Calculated properties

| crystal | space group | system | functional | E_vac − E_VBM [eV] |
|---|---|---|---|---|
| Ti₃SnO₈ | Immm, #71 | (010) face, terminated by 2 O, with Ti₃SnO₄ beneath, from the bulk band edges | hybrid DFT (HSE06) | 8.6 |
| Hf₂Pt₂InSb | I4̄2d, #122 | (101) face, terminated by a half layer of Pt, with HfSb beneath, from the bulk band edges | hybrid DFT (HSE06) | 4.4 |
| AlCr₅Se₈ | F4̄3m, #216 | (311) face, terminated by Cr (out of 3 Cr), with 2 Se (out of 3 Se) and Cr beneath, from the bulk band edges | DFT (r2SCAN) | 4.5 |
| LiHF2 | R-3m | (11-20) surface, ending in LiHF2 over LiHF2, from the bulk band edges | hybrid DFT (HSE06) | 10.5 |
| As₂Te₂S | R3̄m, #166 | (101̄7) face, Te-terminated, with As beneath, from the bulk band edges | hybrid DFT (HSE06) | 5.3 |
| scheelite-type ScVO₄ | - | (001) face, terminated by 2 O, with ScV beneath, from the bulk band edges | DFT (r2SCAN) | 8.1 |
| Ag₃CuIn₄Te₈ | P4̄, #81 | (110) face, AgCuIn₂Te₄-terminated, with Te beneath, from the bulk band edges | r²SCAN+rVV10 | 5.1 |
| chalcopyrite CdGeAs₂ | - | (001) face, terminated by a half layer of As, with CdGe beneath, from the bulk band edges | r²SCAN+rVV10 | 5.1 |
| GdInO₃ | P6₃cm, #185 | (213̄0) face, terminated by In₀.₅O (out of GdInO₃), with a half layer of O, GdIn₀.₅O (out of GdInO), a half layer of O and GdInO₃ beneath, from the bulk band edges | hybrid DFT (HSE06) | 6.4 |
| BaGe₂O₅ | Cmce, #64 | (001) face, Ba-terminated, with 2 O beneath, from the bulk band edges | DFT (r2SCAN) | 5.0 |
| YAgSn₂Se₄ | P2/m, #10 | (100) face, terminated by a half layer of AgSn, with 2 Se beneath, from the bulk band edges | r²SCAN+rVV10 | 3.9 |
| K₂BeF₄ | Pnma, #62 | (001) face, K-terminated, with 2 F beneath, from the bulk band edges | hybrid DFT (HSE06) | 8.4 |